Calculated properties

Q: What does r²SCAN+rVV10 give for substrate-free 1L 2H-WS$_2$ with one As adatom (remark: such values missed their lab check)?
A: The charge-state transition level (0/1+) referenced to the VBM is 0.39 eV, the charge-state transition level (0/1+) under the CBM is 1.59 eV, the position of the +1/0 defect transition level relative to E$_{vac}$ is -5.57 eV, the charge-state transition level (1−/0) referenced to the VBM is 1.89 eV, the charge-state transition level (1−/0) under the CBM is 0.08 eV and the position of the 0/-1 defect transition level relative to E$_{vac}$ is -4.06 eV.

Task: estimate the r2SCAN result for the Cl$_{\mathrm{C}}$–Al$_{\mathrm{Si}}$ pair in 4H-carborundum (in its lowest form at each charge) (remark: not checked against measurements).
Answer: charge-state transition level (0/1+) referenced to the VBM 1.99 eV, ∂(ε(+1/0) − E$_{VBM}$)/∂P 5 meV/GPa and pressure coefficient of E$_C$ − ε(+1/0) -2 meV/GPa

Task: estimate the r2SCAN result for the N$_{\mathrm{Si}}$–Au$_{\mathrm{Si}}$ pair in diamond cubic elemental silicon (net spin 1 μB at charge +1 and 2 μB at charge 0) (remark: the spin is unsure; this method missed its lab check).
Answer: charge-state transition level (0/1+) referenced to the VBM 0.05 eV and charge-state transition level (0/1+) under the CBM 0.72 eV

Task: estimate the DD-RSH-CAM result for a Mn$_{\mathrm{i}}$ center in cubic yttrium(III) oxide (remark: a lower state may be missing; less sure for a partly filled d or f shell; a charge may not be stable; the carriers may be the host's own; the host's gap may be too wide; this method missed its lab check).
Answer: charge-state transition level (2−/1−) referenced to the VBM 6.74 eV and charge-state transition level (2−/1−) under the CBM 0.34 eV

Task: estimate the DD-r²SCAN result for a Pd$_{\mathrm{Al}}$ center in w-aluminium nitride (net spin 2 μB at charge -1 and 1 μB at charge -2).
Answer: charge-state transition level (2−/1−) referenced to the VBM 4.05 eV and charge-state transition level (2−/1−) under the CBM 2.60 eV

Task: estimate the r2SCAN result for an extra Ru atom in amorphous Ge2As3Se5 (mean over cells' lowest sites) (remark: not checked against measurements; a learned potential made the glass; the guest binds to a flaw of the glass in some cells; inside a band).
Answer: charge-state transition level (1+/2+) referenced to the VBM -0.11 eV

Task: estimate the DD-r²SCAN result for the Si$_{\mathrm{Ga}}$–Fe$_{\mathrm{Ga}}$ pair in β-gallia in C2/m (in its lowest form at each charge) (remark: its two charges lie on unlike sites or axes; not checked against measurements).
Answer: charge-state transition level (0/1+) referenced to the VBM 4.21 eV, ∂(ε(+1/0) − E$_{VBM}$)/∂P 18 meV/GPa and pressure coefficient of E$_C$ − ε(+1/0) 27 meV/GPa

Q: What does r2SCAN give for the W$_{\mathrm{Hf}}$–Ba$_{\mathrm{Hf}}$ pair in m-hafnium dioxide (in its lowest form at each charge) (remark: its two charges lie on unlike sites or axes; not checked against measurements)?
A: The charge-state transition level (2−/1−) referenced to the VBM is 3.32 eV, the ∂(ε(-1/-2) − E$_{VBM}$)/∂P is -1 meV/GPa and the pressure coefficient of E$_C$ − ε(-1/-2) is 7 meV/GPa.

Q: What does HSE06 give for the Ca$_{\mathrm{Ga}}$–As$_{\mathrm{N}}$ pair in wurtzite gallium mononitride (in its lowest form at each charge) (remark: its two charges lie on unlike sites or axes; not checked against measurements)?
A: The charge-state transition level (0/1+) referenced to the VBM is 0.76 eV, the ∂(ε(+1/0) − E$_{VBM}$)/∂P is 3 meV/GPa and the pressure coefficient of E$_C$ − ε(+1/0) is 35 meV/GPa.

Task: estimate the HSE06 result for a C$_{\mathrm{O}}$ center in A-lanthanum(III) oxide (net spin 1 μB at charge +3 and 2 μB at charge +2, in a metastable form at charge +2) (remark: one charge is never the lowest (negative U)).
Answer: charge-state transition level (2+/3+) referenced to the VBM 4.06 eV and charge-state transition level (2+/3+) under the CBM 1.18 eV

Q: What does G0W0 from r²SCAN + r²SCAN relaxation energies give for Li on Y's site in rhombohedral YOF in R-3m (remark: the host's gap may be too narrow; the carriers probably lie mostly on the host's atoms; not converged with the cell's size; not checked against measurements)?
A: The charge-state transition level (2−/0) referenced to the VBM is 2.26 eV.

Q: What does DD-r²SCAN give for the Sr$_{\mathrm{Zr}}$–C$_{\mathrm{O}}$ pair in monoclinic zirconium oxide (in its lowest form at each charge) (remark: its two charges lie on unlike sites or axes; not checked against measurements)?
A: The charge-state transition level (0/2+) referenced to the VBM is 3.60 eV, the ∂(ε(+2/0) − E$_{VBM}$)/∂P is -2 meV/GPa and the pressure coefficient of E$_C$ − ε(+2/0) is 4 meV/GPa.

Q: What does G0W0 from r²SCAN + r²SCAN relaxation energies give for As on Al's site in InAlP2 in P-4m2 (remark: not converged with the cell's size; not checked against measurements)?
A: The charge-state transition level (1+/2+) referenced to the VBM is 0.77 eV, the charge-state transition level (0/1+) referenced to the VBM is 1.14 eV and the charge-state transition level (1−/0) referenced to the VBM is 2.23 eV.

Task: estimate the HSE06 result for Mn on Si's site in Si2N2O in Cmc21 (net spin 2 μB at charge +1 and 3 μB at charge 0).
Answer: charge-state transition level (0/1+) referenced to the VBM 1.02 eV and charge-state transition level (0/1+) under the CBM 5.58 eV

Q: What does r²SCAN+rVV10 give for substitutional Sb at the B site with an adjacent H adatom in a freestanding h-BN monolayer (remark: such values missed their lab check)?
A: The charge-state transition level (0/1+) referenced to the VBM is 1.04 eV, the position of the +1/0 defect transition level relative to E$_{vac}$ is -5.00 eV, the charge-state transition level (1−/0) referenced to the VBM is 3.93 eV and the position of the 0/-1 defect transition level relative to E$_{vac}$ is -2.11 eV.

Task: estimate the HSE06 result for a Mn$_{\mathrm{i}}$ center in AlGa$_3$P$_4$ in P-43m (an ordered alloy) (remark: a lower state may be missing; less sure for a partly filled d or f shell; this method missed its lab check).
Answer: charge-state transition level (1+/2+) referenced to the VBM 1.32 eV, charge-state transition level (1+/2+) under the CBM 0.96 eV, charge-state transition level (0/1+) referenced to the VBM 1.98 eV and charge-state transition level (0/1+) under the CBM 0.31 eV